| formula | space group | functional | remark | net magnetic moment μ [μB per atom] |
|---|---|---|---|---|
| Fe4TiB8 | Imm2, No. 44 | DFT (r2SCAN) | - | 0.8 |
| tetravanadium heptoxide (V4O7) | I-4, No. 82 | DFT-PBE | - | 0.0 |
| PdRb4O3 | Imma, No. 74 | DFT (r2SCAN) | - | 0.0 |
| Fe4SrBaO8 | P31m, No. 157 | DFT (r2SCAN) | - | 0.0 |
| RbCuFeF7 | P21/c | r2SCAN+U | - | 0.0 |
| Ru2VSi2 | C2/m, No. 12 | DFT-PBE | - | 0.0 |
| lithium cobalt orthosilicate (Li2CoSiO4) | Pc, No. 7 | r2SCAN+U | - | 0.0 |
| Fe2BiF3 | C2, No. 5 | r2SCAN+U | - | 0.0 |
| MoKCs2F6 | Fm-3m, No. 225 | DFT-PBE | - | 0.0 |
| sodium metaantimonate (NaSbO3) | Im-3, No. 204 | DFT (r2SCAN) | - | 0.0 |
| lanthanum oxysulphate (La2O2(SO4)) | C2/c, No. 15 | PBE0 | - | 0.0 |
| plumbous iodide (PbI2) | P63mc, No. 186 | DFT-PBE | - | 0.0 |
| ZnMg2N2 | Cc, No. 9 | hybrid DFT (HSE06) | - | 0.0 |
| MnAgF4 | R-3, No. 148 | DFT-PBE | - | 0.7 |
| HfCsF5 | P4/mmm, No. 123 | DFT (r2SCAN) | - | 0.0 |
| Li2SeO4·H2O | P21, No. 4 | r2SCAN+rVV10 | - | 0.0 |
| FeP2S2 | P21/c, No. 14 | DFT (r2SCAN) | - | 0.0 |
| Hg3Se2Cl2 | I213, No. 199 | DFT-PBE | - | 0.0 |
| Cs2VO2(AsO4) | Pmc21 | DFT (r2SCAN) | - | 0.0 |
| BeMg3S4 | P-43m, No. 215 | hybrid DFT (HSE06) | - | 0.0 |
| K4Tc2NCl9 | P4/mmm | r2SCAN+rVV10 | - | 0.0 |
| Cs2TlNbTe4 | I-42d | r2SCAN+rVV10 | - | 0.0 |
| Ni9Hf2Sc | R-3m, No. 166 | DFT (r2SCAN) | the magnetic order is undecided | 0.0 |
| VAlNaO4 | Cmc21, No. 36 | DFT-PBEsol | - | 0.0 |
| potassium metaphosphate (KPO3) | Cmc21, No. 36 | DFT-PBE | - | 0.0 |
| KCsI3 | I4/mmm, No. 139 | r2SCAN+rVV10 | - | 0.0 |
| AsCl5 | Pmmn | rev-vdW-DF2 | - | 0.0 |
| Re4LaSb12 | Im-3, No. 204 | DFT (r2SCAN) | - | 0.2 |
| UBaN3 | Pm-3m, No. 221 | DFT-PBE | - | 0.0 |
| LaLiP2Se6 | R3, No. 146 | r2SCAN+D4 | - | 0.0 |
| LuTlSe2 | R-3m, No. 166 | DFT-PBE | - | 0.0 |
| ScAlO6H6 | P21, No. 4 | r2SCAN+rVV10 | - | 0.0 |